Computed values

- AlN, Hf_{Al}-Si_{Al} associate, charge +1, spin 1/2, about C1 symmetry, nucleus: N with 1 Si at 1.73 Å, 2 Al at 1.92 to 1.94 Å and 1 Hf at 2.13 Å, 2.13 Å from the atom with the most spin: PBEsol on HSE06 geometries (remark: sensitive to the k-mesh) a_iso(¹⁴N) 13.9 MHz, dipolar hyperfine coupling T of ¹⁴N (A∥ = A_iso + 2T) 1.25 MHz, ¹⁴N nuclear quadrupole coupling constant -1.03 MHz, net unpaired spin inside the atomic Voronoi polyhedron 0.057 electrons